Computed values

At the DFT-r2SCAN level, AlIn3NP3 (space group Cm) (shear strain of +2.4% between the [100] and [010] directions) shows a frequency of the lowest Γ-point optical mode (negative values denote imaginary frequencies) of 57.26 cm^-1.
At the DFT (LDA) level, SnGeSi (space group P3m1) shows a frequency of the lowest Γ-point optical mode (negative values denote imaginary frequencies) of 47.93 cm^-1.
At the r2SCAN+rVV10 level, GeP (germanium phosphide) (space group R3m) shows a frequency of the lowest Γ-point optical mode (negative values denote imaginary frequencies) of 74.94 cm^-1.
When unstrained CuAlO2 (delafossite, R-3m) is measured, the thermal conductivity is 3.5 W/(m K) (298 K, bulk material) and the thermal conductivity is 3.5 W/(m K) (298 K). According to DFT-r2SCAN, 2H-cuprous aluminate ((11-20) in-plane biaxial strain of -1%) has a frequency of the lowest Γ-point optical mode (negative values denote imaginary frequencies) of 70.71 cm^-1, an average κL at 300 K of 69.16 W/mK, a basal-plane (⊥ c) lattice thermal conductivity at T = 300 K of 60.94 W/mK, a c-axis lattice thermal conductivity at 300 K of 85.59 W/mK and an average lattice thermal conductivity of the isotopically pure crystal at 300 K of 70.33 W/mK.
According to optB88-vdW, BaO3 (space group Aea2) has a frequency of the lowest Γ-point optical mode (negative values denote imaginary frequencies) of 47.38 cm^-1.
According to r2SCAN+D3(BJ), Sn3Se4Te2 (space group P-3m1) has a frequency of the lowest Γ-point optical mode (negative values denote imaginary frequencies) of 17.01 cm^-1.
At the r2SCAN+rVV10 level, ZrSnPtS6 (space group P3m1) shows a frequency of the lowest Γ-point optical mode (negative values denote imaginary frequencies) of 24.42 cm^-1.
According to DFT-PBEsol, LiSrZrAu (space group F-43m) has a frequency of the lowest Γ-point optical mode (negative values denote imaginary frequencies) of 41.91 cm^-1.
At the rev-vdW-DF2 level, CdZnSSe (space group P-6m2) shows a frequency of the lowest Γ-point optical mode (negative values denote imaginary frequencies) of 33.23 cm^-1.
According to PET-OMAD-S (machine-learned potential), In4Ga2P3As3 (space group P3m1) has a frequency of the lowest Γ-point optical mode (negative values denote imaginary frequencies) of 30.04 cm^-1, an average κL at 300 K of 13.09 W/mK, a basal-plane (⊥ c) lattice thermal conductivity at T = 300 K of 14.34 W/mK, a c-axis lattice thermal conductivity at 300 K of 10.60 W/mK and an average lattice thermal conductivity of the isotopically pure crystal at 300 K of 13.17 W/mK.
At the DFT (LDA) level, ordered PbGe0.5Sn0.5 (space group Pmm2) shows a frequency of the lowest Γ-point optical mode (negative values denote imaginary frequencies) of 22.63 cm^-1.
At the DFT-r2SCAN level, Li2ZnSiSe4 (space group I-4) (lattice fixed to that of Li2CdSiSe4) shows a frequency of the lowest Γ-point optical mode (negative values denote imaginary frequencies) of 73.17 cm^-1.
According to DFT-r2SCAN, Ir4NiSi2 (space group R-3m) ((0001) in-plane biaxial strain of +3%) has a frequency of the lowest Γ-point optical mode (negative values denote imaginary frequencies) of 100.5 cm^-1.
According to DFT-r2SCAN, Na2LaTlI6 (space group R3) has a frequency of the lowest Γ-point optical mode (negative values denote imaginary frequencies) of 26.72 cm^-1, a mean electronic dielectric constant ε∞ of 3.741, a direction-averaged n(0) of 1.934 and a linear birefringence (e-ray index minus o-ray index) of 0.002.
According to DFT-r2SCAN, Cu3AsTe4 (space group P-43m) (0.5 GPa) has a frequency of the lowest Γ-point optical mode (negative values denote imaginary frequencies) of 46.76 cm^-1.
At the AM05 level, LiNa2CuO2 (space group I4/mmm) shows a frequency of the lowest Γ-point optical mode (negative values denote imaginary frequencies) of 166.7 cm^-1.